Calculated properties

- clean Cu(111) surface, reaction [C6H4N3]* + Hf(NMe2)4 → NMe2* + [C6H4N3]Hf(NMe2)3* (Hf(NMe2)4 = tetrakis(dimethylamido)hafnium) at a full inhibitor layer of benzotriazole (bound by benzotriazole → C6H4N3* + ½ H2; 4.7 per nm²), less one molecule per cell,, 1.48 nm² periodic slab, gas held at 10 Pa: transition-state theory on optB88-vdW//r2SCAN+rVV10 (remark: not checked against measurements; an unconfirmed saddle; with estimated vibrations) log10[k(250 °C)/s⁻¹] for the adsorbed precursor state reacting -10.2
- tetragonal Al$_{3}$Zr, D0₂₃ structure: RPBE + Boltzmann transport (remark: the same calculation in r2SCAN missed its lab check) electron-phonon resistivity at 295 K along [100] 9.01 uOhm cm, c-axis phonon-limited resistivity at 295 K 18.4 uOhm cm, direction-averaged phonon-limited resistivity at 295 K 10.8 uOhm cm
- Ir (Fm-3m), free-standing 1.11 nm thick (111) film, 5 atomic layers, with 7.8 O atoms/nm² adsorbed in an ordered layer on the top face: PBEsol on rescaled r2SCAN geometries (remark: not checked against measurements) adsorption energy per O atom relative to ½ O$_{2}$ (negative = bound, no ZPE) -1.82 eV
- V_N near the Si$_{4}$O$_{5}$N$_{2}$/Si(001) interface, d = 0.6 Å into Si from interface 1, 3 bonded Si neighbours: r²SCAN (remark: one site in one model; shallow levels aren't counted; the carrier is trapped on other atoms nearby) q(E$_{F}$ = E$_{VBM}$), Si 0.00 e, most stable charge state for a Fermi level at the Si conduction-band edge -1 e
- MgO (Fm-3m), C on O's site, charge 0, spin 1, about D3d symmetry, nucleus: Mg with 5 O at 2.04 to 2.14 Å and 1 C at 2.18 Å, 2.18 Å from the atom with the most spin, mean of 6 alike: r2SCAN on HSE06 geometries magnesium-25 quadrupole coupling constant eQV_zz/h -5.13 MHz, integrated spin magnetization in the atom's Voronoi volume 0.040 electrons
- indium arsenide (InAs) (P6$_{3}$mc), I$_{1}$ stacking fault on (0001), image separation of 53 Å: r²SCAN (remark: not checked against measurements; a shift away from the gap comes only from the repetition) calculated decrease in band gap 0.003 eV, valence band edge shift with respect to the perfect crystal -0.003 eV, conduction band offset relative to the perfect crystal (positive upward) -0.006 eV
- Si-terminated fluorite NiSi2(111) with a flat, clean surface, terminated with the top layer 0.78 Å above the next ((Ni)) layer, surface cell area 151 Å²: PBEsol + Boltzmann transport (remark: the same calculation in r2SCAN missed its lab check on pure metals) fraction of drift momentum lost in surface scattering, 1 - p (0 if specular) 0.498, thickness-normalised excess resistivity Δρ·d for one surface of a thick film 14.10 μΩ cm nm, pre-relaxation diffuseness 1 - p of electron scattering (0 if perfectly specular) 0.501, fully diffuse value of one surface's contribution to (ρ − ρ$_{0}$)d in a thick film 28.32 μΩ cm nm
- pair of neutral Cs and W atoms in vacuum, screened-to-unscreened ratio of the internuclear potential, for the lowest state found: scalar-relativistic r2SCAN (remark: not checked against measurements; lacks spin-orbit coupling, which matters here) screening function of the repulsive pair potential at 1.2 Å 0.00286, screening function of the repulsive pair potential at 1.3 Å 0.00208, screening function of the repulsive pair potential at 1.4 Å 0.00150, screening function of the repulsive pair potential at 1.5 Å 0.00108, screening function of the repulsive pair potential at 1.6 Å 0.000775, screening function of the repulsive pair potential at 1.8 Å 0.000391
- pair of neutral As and In atoms in vacuum, for the lowest state found, signed by the polarity of the indium end: scalar-relativistic r2SCAN net electric dipole at a pair distance of 2.2 Å 1.86 D, net electric dipole at a pair distance of 2.4 Å 2.33 D
- Σ51 (117)[1-10] symmetric tilt grain boundary in fcc Rh: r2SCAN + Landauer transport (remark: this method missed its lab check) AR 0.401 fΩ m², 1 − T̄ (T̄ = mean electron transmission probability) 48.7 %, Landauer G/A 1.216 ×10¹⁵ S/m²
- a-InGaZnO$_{4}$ at a low density of 5.24 g/cm³, Ga atom (bonded to 4 O; 3.34 Å from the defect) at an O vacancy holding one H (charge +1; as H on metal; the missing O was bonded to 2 Ga and 1 Zn; nearest metals Ga at 1.7 Å, Zn at 1.8 Å, Ga at 2.8 Å, Zn at 3.4 Å and Ga at 3.7 Å): HSE06 on r2SCAN geometries (remark: such values missed their lab check; a learned potential made the glass; the structure isn't a minimum in HSE06; includes a lasting rearrangement of the glass) nuclear quadrupole coupling constant C_Q of ⁷¹Ga 11.0 MHz
- gaseous AlMe2I, name: iododimethylaluminium: PBE0-D3(BJ)//ωB97X-D3(BJ) IE_v 9.14 eV, adiabatic ionization energy (AIE) 8.97 eV
- alpha-quartz SiO$_{2}$ (P3$_{2}$21), B in an interstitial position, charge +1, C1 symmetry, local vibrational mode: the 2nd highest of 3: PBEsol at r2SCAN's lattice (remark: its lab check passed, but had no case like this; the structure may be metastable in r2SCAN) harmonic frequency 1306 1/cm
- AlH(CH$_{3}$)Br* on Al-terminated Al$_{3}$Ta(110): rev-vdW-DF2 (remark: this method missed its lab check on binding energies) harmonic Gibbs free energy of adsorption at 10 Pa and 200 °C -0.69 eV, harmonic Gibbs free energy of adsorption at 10 Pa and 300 °C -0.42 eV, harmonic Gibbs free energy of adsorption at 10 Pa and 400 °C -0.15 eV
- Y-Pd compound YPd (Cmcm), (010) surface orientation, [100] transport direction, no grain boundaries, purely diffuse surface scattering: r2SCAN + a Boltzmann size-effect model (remark: not checked against measurements; its bulk resistivity comes from a calculation that missed its lab check) thin-film resistivity at 295 K and 5 nm thickness 21.2 uOhm cm, thin-film resistivity at 295 K and 10 nm thickness 18.2 uOhm cm, thin-film resistivity at 295 K and 20 nm thickness 16.7 uOhm cm
- the aqueous equilibrium [Ti(OH)(H2O)5]³⁺ ⇌ [TiO(H2O)5]²⁺ + H⁺: DLPNO-CCSD(T)/CBS//B3LYP-D4 plus ωB97M-V/SMD solvation with no outer waters and a literature proton hydration energy (remark: the same calculation in ωB97M-V/SMD missed its lab check; the method's mean absolute error on like measurements is 4.4 log units) pK_a at 25 °C -23.8
- electron-induced dipolar dissociation of gaseous AlHFCl into Cl⁻ and AlHF⁺: B2GP-PLYP-D3(BJ)//ωB97X-D3(BJ) (remark: not checked against measurements) thermochemical onset at 0 K 9.25 eV
- Co at the bcc W Σ9 (114)[1$\bar{1}$0] symmetric tilt GB, one solute per 0.85 nm² of boundary area: r²SCAN (remark: not checked against measurements) free-surface segregation energy, ΔE$_{seg}$^FS, relative to substitutional solute in bulk W, for the lowest-energy site on either fracture surface (negative = segregation favored) -1.66 eV
- Ni2Si (Pnma), (111) surface, outer planes as cut: Si/Ni2/Si/Si at depths of 0.0/0.2/0.4/0.6 Å, axes: 5.0 × 3.7 × 7.0 Å: RPBE//rev-vdW-DF2 (remark: not checked against measurements) work function 4.56 eV; vs experiment: Ni2Si (Pnma): work function = 4.94 eV
- a-In$_{2}$O$_{3}$, In atom (bonded to 5 O and 1 H; to 6 O without the defect; 2.31 Å from the defect) at an O vacancy holding one H (charge +1; as H on metal; the missing O was bonded to 3 In; nearest metals In at 2.2 Å, In at 2.2 Å, In at 2.3 Å, In at 3.8 Å and In at 3.8 Å): r²SCAN (remark: not checked against measurements; a learned potential made the glass; without the cell's charged background, about 0.2 eV higher per unit of positive charge; with the core hole its sign may differ) In 1s binding energy shift in the initial-state approximation, relative to the In mean in the pristine film 0.22 eV, initial-state contribution to the In 1s binding energy shift, referenced to the same atom with no defect present 0.50 eV
- m-HfO$_{2}$ (space group P21/c) with substitutional Gd at 6.25% and Sc at 6.25% of cation sites plus charge-compensating vacancies at 3.12% of O sites, fully relaxed, single Hf$_{28}$Gd$_{2}$Sc$_{2}$O$_{62}$ SQS: r2SCAN+rVV10 (remark: not checked against measurements) ε$_{∞}$ (mean) 4.49
- Ti_3 cluster on graphene, most stable structure located, not reacted with the substrate: GGA-PBEsol (remark: the same calculation in r2SCAN+rVV10 missed its lab check) E$_{b}$ = [n E$_{adatom}$/slab − E$_{cluster}$/slab − (n − 1) E$_{slab}$]/n 1.50 eV, binding energy of one atom to the rest of the adsorbed cluster, relative to an isolated adatom (positive if bound) 2.43 eV, per-atom energy with the bulk metal as zero 2.22 eV, average energy per atom needed to remove all atoms of the cluster from the surface to vacuum as free atoms 3.60 eV
- tetragonal ZrO$_{2}$, Cr in an interstitial position: r²SCAN (remark: this charge state isn't settled) Bader charge on Cr for defect charge state q = +6 2.13 e, Bader charge on Cr for defect charge state q = +5 1.96 e, Bader charge on Cr for defect charge state q = +4 1.94 e, Bader charge on Cr for defect charge state q = +3 1.75 e, Bader charge on Cr for defect charge state q = +2 1.48 e, Bader charge on Cr for defect charge state q = +1 1.18 e
- an isolated pair of neutral Co and In atoms, lowest electronic state found, spin-unrestricted: scalar-relativistic r2SCAN spin-squared expectation value ⟨S²⟩ at 2.2 Å 2.11
- scandium germanide (ScGe$_{2}$) (Cmcm): r2SCAN + Boltzmann transport (remark: this method missed its lab check) electron-phonon resistivity at 295 K along [100] 19.2 uOhm cm, ρ$_{b}$(295 K), phonon-limited 31.7 uOhm cm, c-axis phonon-limited resistivity at 295 K 13.3 uOhm cm, direction-averaged phonon-limited resistivity at 295 K 18.9 uOhm cm
- lithium palladium antimonide (Li$_{2}$PdSb) (F$\bar{4}$3m): PBEsol + Boltzmann transport with electron-phonon scattering (remark: the same calculation in r2SCAN missed its lab check on Hall coefficients for a constant mean free path) initial slope dρ_H/dB of the ordinary Hall resistivity at 295 K (negative if electron-like) 2.37 ×10⁻¹⁰ m³/C, 295 K carrier Hall mobility (phonon scattering only) 18 cm²/(V s)
- a-HfO$_{2}$ (6.7 OH/nm²), reaction O-[C6H15Si]* + HfCp(NMe2)3 → O-Hf(C5H5)(NMe2)2* + [C6H15Si]NMe2 (HfCp(NMe2)3 = (cyclopentadienyl)tris(dimethylamido)hafnium) at a full inhibitor layer of butyl(dimethylamino)dimethylsilane (bound by SiMe2(nBu)(NMe2) + H* → SiC6H15* + C2H7N; 2.5 per nm²), 1.19 nm² periodic slab, gas held at 10 Pa: transition-state theory on rev-vdW-DF2//r2SCAN+rVV10 (remark: not checked against measurements; from a constrained structure, not a true saddle; one patch of a glass that a learned potential made; with estimated vibrations) Arrhenius activation energy at 250 °C, relative to the adsorbed state 4.48 eV, log10[k(250 °C)/s⁻¹] for the adsorbed precursor state reacting -35.0, log10 of the reaction probability per surface collision at 250 °C -48.5
- Si(100)-(2×1), with one H on each dimer atom, ordered monolayer of the alkene C10H20 (Si-H* + R-CH=CH2 → Si-CH2CH2R*, R = octyl), 3.38 molecules per nm², 2 per cell: r2SCAN+rVV10 on rev-vdW-DF2 geometries (remark: this kind of calculation missed its lab check; such changes were mostly too negative) work function shift ΔΦ on coating (vacuum-level step, excluding band bending) -0.70 eV
- TiCl$_{4}$ on free-standing monolayer MoS$_{2}$ with 1/16 of the top-layer S atoms removed, molecularly adsorbed at 0.72 per nm²: RPA@PBEsol//r2SCAN+rVV10 (remark: not checked against measurements) E$_{ad}$ (negative values indicate attraction to the surface) -0.44 eV
- regular O atom near the a-Al$_{2}$O$_{3}$/a-In$_{3}$GaZn$_{2}$O$_{8}$ interface, 2.0 Å into the amorphous Al2O3 from interface 1, total charge +1, reaction: O-H → H on another O, sought towards the channel's middle: HSE06 (remark: one path at one site in one model; not checked against measurements) barrier for the forward reaction 1.83 eV, reverse reaction barrier 1.06 eV, energy of the final state relative to the initial state 0.78 eV
- pristine TiN(100), Si2Cl6 adsorbed, 1.16 nm² surface unit cell: RPBE//r2SCAN+rVV10 (remark: not checked against measurements; the adsorbed molecule has a nearly broken bond) adsorption energy for molecular (undissociated) adsorption, negative if favourable -0.46 eV
- wet-etch step in which HCl in water breaks the Ge-Si bond of the SiGe cluster model Ge(SiH$_{3}$)(OH)$_{2}$-SiH$_{3}$, with 3 extra waters treated explicitly, 1 mol L⁻¹ preassembled etchant, direct pathway involving no adduct: r2SCAN-D4/SMD//B3LYP-D4 (remark: this method missed its lab check; ωB97M-V's barriers for Ge and SiGe are far above those from measured etch rates) overall free-energy barrier ΔG‡ (25 °C, largest climb from the reactants or any earlier minimum, even an off-pathway one) 143.2 kJ mol⁻¹, log10 of the Eyring rate constant per bond (s⁻¹) at 25 °C and 1 M preassociated etchant -12.3